Computed values

r2SCAN gives chalcopyrite MgGeP2 (+2% biaxial strain parallel to (100), zero out-of-plane strain) a lowest zone-center optical phonon frequency (negative if imaginary) of 119.1 cm^-1.
PET-OMat-S (machine-learned potential) predicts that TaPd6In (#123) has a lowest zone-center optical phonon frequency (negative if imaginary) of 91.03 cm^-1.
rVV10 predicts that In2CdF4 (#139) ((001) in-plane biaxial strain of +1.2%) has a lowest zone-center optical phonon frequency (negative if imaginary) of 53.98 cm^-1.
PBEsol gives ordered KLi2P0.5Sb0.5 (#25) a lowest zone-center optical phonon frequency (negative if imaginary) of 62.44 cm^-1.
rev-vdW-DF2 predicts that Ba3SeTe2 (Immm) has a lowest zone-center optical phonon frequency (negative if imaginary) of 56.81 cm^-1.
r2SCAN gives Ag5BiF8 (#12) a lowest zone-center optical phonon frequency (negative if imaginary) of -44.50 cm^-1, a mean high-frequency relative permittivity of 3.316 and a static refractive index n(0) averaged over directions of 1.821.
PBEsol predicts that ordered Mg0.4Cd0.2Zn0.4Se (#44) has a lowest zone-center optical phonon frequency (negative if imaginary) of 37.69 cm^-1, a mean high-frequency relative permittivity of 6.270, a κl,avg (300 K) of 6.108 W/m·K, a mean κ_lat of the monoisotopic crystal at room temperature of 6.315 W/m·K and a static refractive index n(0) averaged over directions of 2.504.
PBEsol predicts that SrCaAgP (F-43m) has a lowest zone-center optical phonon frequency (negative if imaginary) of 89.63 cm^-1.
PBEsol predicts that chalcopyrite CuAlTe2 has a lowest zone-center optical phonon frequency (negative if imaginary) of 57.22 cm^-1, a κl,avg (300 K) of 12.40 W/m·K, a κ_lat ⊥ c at room temperature of 12.50 W/m·K, a lattice thermal conductivity in the c direction at room temperature of 12.21 W/m·K and a mean κ_lat of the monoisotopic crystal at room temperature of 12.71 W/m·K. In the lab, CuAlTe2 (I-42d) shows a thermal conductivity of 0.032 W/(cm K) (chalcopyrite) and a thermal conductivity of 0.0325 W/(cm K) (chalcopyrite).
r2SCAN gives hexagonal InGaO3 (P63/mmc) a lowest zone-center optical phonon frequency (negative if imaginary) of 86.81 cm^-1.
MACE-MPA-0 (machine-learned potential) predicts that Ca3Nb2O8 (#12) has a lowest zone-center optical phonon frequency (negative if imaginary) of 64.35 cm^-1.
HSE06 gives BaKAuF6 (C2) a lowest zone-center optical phonon frequency (negative if imaginary) of -37.35 cm^-1.
SevenNet-l3i5 (machine-learned potential) gives Ag4Al (Immm) (on the lattice of Mg4Al) a lowest zone-center optical phonon frequency (negative if imaginary) of -33.73 cm^-1.
PBEsol gives HfGe (#62) a lowest zone-center optical phonon frequency (negative if imaginary) of 79.68 cm^-1.
PBEsol gives La3In2 (#71) (-3.6% biaxial strain parallel to (010), zero out-of-plane strain) a lowest zone-center optical phonon frequency (negative if imaginary) of -41.77 cm^-1.
PET-OMat-S (machine-learned potential) predicts that IrCu8 (I4/mmm) has a lowest zone-center optical phonon frequency (negative if imaginary) of 117.5 cm^-1.